Calculated properties

[r²SCAN+rVV10] one Sc atom on free-standing graphene with a divacancy whose 4 rim atoms are replaced by N, where it lands, in a periodic sheet of 70 atoms: work function of the atom-bearing side = 3.02 eV
[transition-state theory on optB88-vdW//r²SCAN+rVV10] AlN(0001) with 3/4 ML NH2 and 1/4 ML NH3 on the top-layer Al atoms, reaction N-H* + MoOCl4 → N-MoOCl3* + HCl, supercell area 1.00 nm², p_gas = 10 Pa (remark: r2SCAN+rVV10 missed its lab check on sticking probabilities; other bonds change too; the polar slab has an unscreened field): log10 of the reaction probability at 250 °C = -3.8
[r²SCAN] dangling bond on a silicon atom with two Si and one O nearest neighbors, in the vicinity of the interface of the Si(001)/SiO2/HfO2 stack, 0.6 Å into the Si from interface 1, the upper (001) face of Si against SiO2, total charge 0, reaction: Si• + HF → Si-F + H (remark: one path at one site in one model; the released atom ends up bonded, not free; not checked against measurements): E_a (forward) = 1.73 eV, reverse barrier = 1.72 eV, reaction energy = 0.01 eV
[DD-r²SCAN] alpha-quartz SiO2, Zn incorporated on the Si sublattice, total spin moment of 1 μB in the -1 charge state and 0 μB in the -2 charge state: (-/2-) double acceptor level above the valence band = 5.02 eV, (-/2-) double acceptor level below the conduction band = 5.56 eV
[r²SCAN] InGaZnO4 [P2/m], Sn incorporated on the In sublattice next to antisite Zn on the Ga sublattice, ordered cation distribution, stable (not metastable) configuration for each charge state (remark: not checked against measurements): V_rel (q = 0) = 1.2 Å^3, slope of the defect formation energy versus biaxial strain in the (001) plane (tensile positive) for charge state 0 = 23 meV/%, formation energy change per unit tensile strain under [100] uniaxial stress, defect charge 0 = 16 meV/%
[HSE] Zn and Zr co-doped wurtzite GaN (4.17% and 4.17% of cation sites, respectively), fully relaxed, single Ga44Zn2Zr2N48 SQS (remark: this method missed its lab check): theoretical E_g (counting any defect levels) = 3.1 eV
[harmonic transition-state theory on rev-vdW-DF2] cyclopentadienyl transfer from adsorbed Al(CH3CH(CH2)CH3)(Cp) to the Al/Rh-terminated RhAl(110) surface to leave adsorbed Al(CH3CH(CH2)CH3) (remark: this method missed its lab check on barriers): log10 of the forward rate coefficient in s⁻¹ at 200 °C = 10.7, log10 of the forward rate coefficient in s⁻¹ at 300 °C = 11.2, log10 of the forward rate coefficient in s⁻¹ at 400 °C = 11.5, common logarithm of the rate constant of the back reaction in s⁻¹ per site, at 300 °C and unit coverages = 9.6
[r²SCAN ΔSCF on r²SCAN+rVV10 geometries] hydroxylated wz-ZnO(0001) (5.6 μ-OH nm⁻²), Hf atom (in C6H18HfN3; bonded to 3 N, and to 2 O of the surface) of the adsorbed product of the step O-H* + Hf(NMe2)4 → O-Hf(NMe2)3* + HNMe2, surface coverage 0.92 nm⁻² (remark: its lab check passed, but had no case like this; the slab has an unscreened polarization field; the slab's own field lowers the top's lines by roughly 0.2 eV against the substrate's; its calibration, in a metal, may not carry over; the product may have lower forms; less sure for a transition metal in a compound): Hf 4f7/2 core ionization energy (relative to the vacuum level of the surface with no adsorbate, calibrated using one experimental peak) = 18.54 eV
[HSE06-D3(BJ)//r²SCAN+rVV10] (001)-(2×1) surface of Si, clean away from the reaction site, reaction Br* + H* → HBr(g) (recombinative desorption) at facing atoms of two dimer rows (Ge-Br and Ge-H), 2.36 nm² surface cell (remark: r2SCAN+rVV10 missed its lab check on barriers; a bare dimer is flat rather than buckled in some state; a state with two lone dangling bonds may have a lower, spin-polarized form; no saddle was found): forward activation energy = 1.94 eV
[B3LYP-D4/C-PCM] NH2O⁻-induced splitting of Si(OSiH3)(OH)2-OSiH3 (SiO2 model cluster) at its Si–O bond under aqueous conditions, microsolvated by 3 extra waters, 1 mol/L etchant, associative route (remark: this method missed its lab check): ΔG at 25 °C from the lower to the upper of the two points defining the ωB97M-V barrier = 75.0 kJ/mol
[ωB97X-D3(BJ)] gaseous Al(CH3CH(CH3)O)(CH3O)(CH3): electric dipole magnitude = 1.53 D
[transition-state theory on CCSD(T)//PBE0-D3(BJ)] the gas-phase reaction SiHMe3 + H2O → SiHMe2(OH) + CH4 (remark: not checked against measurements; the barrier from the reactants' complex may be much higher): log10 k_eff (s⁻¹) per molecule at 100 Pa co-reactant pressure and 200 °C = -19.3, log10 k_eff (s⁻¹) per molecule at 100 Pa co-reactant pressure and 300 °C = -15.4, log10 k_eff (s⁻¹) per molecule at 100 Pa co-reactant pressure and 400 °C = -12.7
[r²SCAN+rVV10] wurtzite-structure AlN with an overall cation-site B fraction of 25% and the dopants filling adjacent cation layers along c in turn, supercell of Al36B12N48, σ_ij = 0 for all components (remark: this method missed its lab check): ε_xx^∞ (x ⊥ c) = 4.26, electronic contribution-only relative permittivity ε_∞,33, 3 ∥ c = 4.35
[ωB97M-V without VV10//ωB97X-D3(BJ)] gaseous WH2Cl4, name: tetrachlorodihydridotungsten (remark: not checked against measurements): mean static electronic polarizability ⟨α⟩ = 16.3 Å^3
[HSE06 on r²SCAN+rVV10 geometries] 5-layer stack of MoS2 in AbA CaC BcB CbC BcB stacking, atomic planes listed from the bottom, A/B/C for anions and a/b/c for cations (remark: not checked against measurements): VBM at Γ relative to the vacuum level above = -5.732 eV, layer-resolved VBM weight (layer 1, numbered bottom to top) = 14 %, layer-resolved VBM weight (layer 2, numbered bottom to top) = 41 %, layer-resolved VBM weight (layer 3, numbered bottom to top) = 31 %, layer-resolved VBM weight (layer 4, numbered bottom to top) = 12 %, layer-resolved VBM weight (layer 5, numbered bottom to top) = 2 %
[r²SCAN + Boltzmann transport with a constant mean free path] Chevrel-phase Mo3Te4, DFT-r2SCAN optimised crystal structure (remark: this method missed its lab check; the mean Hall coefficient's sign depends on the scattering that is assumed; the bands' parts of the mean Hall coefficient nearly cancel, so unequal scattering could change even its sign): low-field Hall coefficient R_0 for H ∥ a at T = 295 K = -33.5 ×10⁻¹⁰ m³/C, low-field ordinary Hall coefficient R_H at 295 K for B ∥ c = 68.1 ×10⁻¹⁰ m³/C, direction-averaged ordinary low-field Hall coefficient R_H at 295 K (negative for electrons) = 0.359 ×10⁻¹⁰ m³/C
[rev-vdW-DF2] cyclo-C(CH2)CCHCHCH adsorbed on Pt(111): net atoms-in-molecules (AIM) charge of the adsorbate = -0.03 e, adsorbate-induced work function change, one adsorbate per 1.29 nm² = -0.97 eV, highest unscaled harmonic adsorbate frequency ω_max = 3095 cm^-1
[r²SCAN+rVV10] perovskite cell of 8 BaTiO3 units with 5 of its titanium atoms replaced by hafnium, one quasi-random cell, stress-free, space group Amm2 (remark: not checked against measurements): average bond length d_av of Ba = 2.904 Å, shortest Ba bond length = 2.830 Å, CN_eff(Ba) = 11.9, maximum displacement d_max of Ba from its ideal site = 0.08 Å, average bond length d_av of Ti = 1.947 Å, shortest Ti bond length = 1.835 Å
[transition-state theory on HSE06-D3(BJ)//r²SCAN+rVV10] HfO2 (amorphous, bare surface), RuO4 adsorbed, supercell area 1.19 nm², p_gas = 10 Pa (remark: not checked against measurements; one patch of a glass that a learned potential made): log10 of the equilibrium fractional coverage by the intact molecule at 250 °C, ignoring reactions = -1.8
[B3LYP-D4/C-PCM with no outer waters] [Ti(H2NSO3)(OH)3(H2O)2] in aqueous solution, distorted octahedral, singlet, ligand bound by 1 amide N; ligand, in any protonation state: sulfamate: bond length from Ti to the ligand's amide N = 2.539 Å, shortest bond distance r(Ti–OH) = 1.802 Å, maximum Ti–OH bond distance = 1.824 Å, titanium–water bond length = 2.199 Å
[PBEsol ΔSCF on r²SCAN geometries] monoclinic HfO2(010) between TiN(001) electrodes with 3.7 more O per nm², O atom (bonded to 3 Hf at 2.00 to 2.13 Å; 2.8 Å from the defect's centre; 4.2 Å into the monoclinic HfO2(010) from the electrode's outer plane) at F on O's site (2.0 Å into the monoclinic HfO2(010) from the electrode's outer plane) in a stack (remark: atoms' shifts narrowly missed their lab check; one small model of the interface): ΔE_B(O 1s) relative to the same atom in the defect-free system = 0.17 eV, O 1s chemical shift due to initial-state effects, relative to the same atom in the defect-free system = 0.12 eV, screening part of the defect-induced O 1s core-level shift (same atom, with vs. without the defect) = 0.05 eV
[rev-vdW-DF2] the reaction cyclo[CH2CHCHCHCHCH]* → C6H6* + H* on Ru(10-11) (remark: this method missed its lab check; the saddle is mainly another motion than the bond's breaking): activation energy from the adsorbed reactant = 0.26 eV
[DLPNO-CCSD(T)/CBS//B3LYP-D4 plus ωB97M-V/SMD solvation] NH3 attack on Si(OH)3-F with Si–F cleavage in water, microsolvated by 3 extra waters, 1 mol/L etchant, associative route (remark: this method missed its lab check; the change with temperature is unreliable): log₁₀(k_TST/s⁻¹) per bond (80 °C, [etchant] = 1 M) = -1.0
[ωB97X-D3(BJ)] gas-phase reaction Si(OCH3)3(CH2CH2CH3) + Si(O)(OSiH3)3 → Si(OCH3)3(CHCH2CH3) + Si(OH)(OSiH3)3, second reactant: a molecular model of a non-bridging oxygen, which is an Si-O radical; surface modeled: silica: ΔS_rxn at 298 K and 1 bar = 4.5 J/(mol K), zero-point energy correction to the reaction enthalpy = -5.2 kJ/mol